Simulation summary

MACE-MPA-0 (machine-learned potential) predicts that Pb4CdSTe4 (R-3m) has a lowest zone-center optical phonon frequency (negative if imaginary) of 24.05 1/cm.
DFT-PBEsol predicts that NbInSn (Cmcm) (remark: without LO-TO splitting) has an ω_max(Γ) of 220 1/cm.